tetragonal Fe2B (I4/mcm) was studied in r2SCAN with spin-orbit coupling in second variation, where its orbital magnetic moment of the most magnetic atom (r2SCAN) equals 0.056 μ_B. Within r2SCAN with spin-orbit coupling in second variation, Ti2Mn4Al3 (P-3m1) is found to have an orbital magnetic moment of the most magnetic atom (r2SCAN) of 0.007 μ_B. Fe3Co (P4/mmm) was studied in r2SCAN with spin-orbit coupling in second variation, where its orbital magnetic moment of the most magnetic atom (r2SCAN) equals 0.042 μ_B. Within r2SCAN with spin-orbit coupling in second variation, Zr2MnFe3 (R-3m) is found to have an orbital magnetic moment of the most magnetic atom (r2SCAN) of -0.006 μ_B. Within r2SCAN with spin-orbit coupling in second variation, Fe5Co4 (I4/mmm) is found to have an orbital magnetic moment of the most magnetic atom (r2SCAN) of 0.045 μ_B.